Calculated properties

With HSE06 on r2SCAN geometries, we obtain for perfect 60° dislocation with an interstitial Hf at its core, in cubic Si in Fd$\bar{3}$m (Burgers vector 1/2⟨110⟩, line along ⟨110⟩, glide plane (111), core structure: glide set, with a 5/7 ring and its core atoms paired along the line, one defect per 15.4 Å of line) (remark: not checked against measurements) an ε(0/-1) − E$_{VBM}$ in the bulk of 1.10 eV.

With LAK on r2SCAN geometries, we obtain for a Zn atom (bonded to 4 O at 1.89 to 2.08 Å) in In-Zn-O in the amorphous phase (In:Zn at. ratio 1:1) (defect-free quenched configuration #5) (remark: such values missed their lab check; a learned potential made the glass) a ⁶⁷Zn quadrupolar coupling constant C_Q of -27.1 MHz.

With HSE06 hybrid DFT, we obtain for Ca on Sn's site in rutile SnO2 in P42/mnm (in its lowest form at each charge) (remark: not checked against measurements) a relaxation volume ΔV$_{rel}$ of the 0 charge state of 12.9 Å3.

With DFT (PBEsol), we obtain for an interstitial Au atom in hexagonal La$_{2}$O$_{3}$ in P$\bar{3}$m1 (at the global minimum of its migration energy profile) (remark: a rival form or path lies close; not checked against measurements) a defect relaxation volume in charge state +1 at E$_{F}$ = E$_{VBM}$ of 29.9 Å3 and a defect relaxation volume in charge state +1 at E$_{F}$ = E$_{CBM}$ of 30.2 Å3.

Calculations on Ir at the Ga position in GaAs (gallium arsenide) (spin state with total moment 0 μB for defect charge +2 and 1 μB for defect charge +1) with r2SCAN meta-GGA (remark: such values missed their lab check) yield a luminescence band width at 0 K for capture of an electron by the defect with charge +2 of 0.11 eV.

With r2SCAN+rVV10, we obtain for an N atom (bonded to 2 C and Sn, and to Ta of the surface; one of 2 alike) of intact adsorbed Sn(NMe2)4 on adsorbate-free cubic-phase TaN(100) with structural distortion (adsorbed at an areal density of 0.65/nm²) (remark: the thin slab distorts; the surface is metastable, as it has a lower form; at best metastable, as a reacted form is lower) a shortest N-C bond distance of 1.47 Å, a maximum bond distance r$_{max}$(N–C) of 1.48 Å, a d(N–Sn) of 2.21 Å, a r(N_ads–Ta_surf) of 2.30 Å and a perpendicular height above the outermost heavy atom of the adsorbate-free substrate of 1.8 Å.

Calculations on Al at the B position in h-BN in P6$_{3}$/mmc (at the measured lattice, charge -1, spin 1/2, about Cs symmetry, nucleus: N with 2 B at 1.41 Å and 1 Al at 1.79 Å, 3.34 Å from the atom with the most spin) with PBEsol on HSE06 geometries (remark: this charge is never the stable one) yield an isotropic hyperfine parameter A$_{iso}$ of ¹⁴N of 11.3 MHz, a dipolar hyperfine coupling T of ¹⁴N (A∥ = A$_{iso}$ + 2T) of 2.31 MHz, a ¹⁴N quadrupole coupling constant e²qQ/h of -2.44 MHz and a Voronoi spin population of the atom of 0.047 electrons.

With HSE06 hybrid DFT, we obtain for Ag at a substitutional site in Ge (lowest-energy configuration for each charge state) (remark: the spin is unsure) a Fermi level above E$_{V}$ at which the stable charge state changes between 0 and -1, for a hydrostatic volume change of -1.5% of 0.308 eV, a Fermi level above E$_{V}$ at which the stable charge state changes between 0 and -1, for a hydrostatic volume change of +1.5% of 0.323 eV, a Fermi level above E$_{V}$ at which the stable charge state changes between 0 and -1, for the lowest-energy defect orientation at -1% strain under uniaxial stress along [110] of 0.193 eV and a Fermi level above E$_{V}$ at which the stable charge state changes between 0 and -1, for the lowest-energy defect orientation at +1% strain under uniaxial stress along [110] of 0.215 eV.